Within PET-OMAD-S (machine-learned potential), tetragonal CuS₂Zn (P4̄m2) (remark: doubtful: the cell and its end members may not have kept one structure) is found to have an energy of mixing from ZnS and CuS in the F-43m structure of 61.73 meV/atom.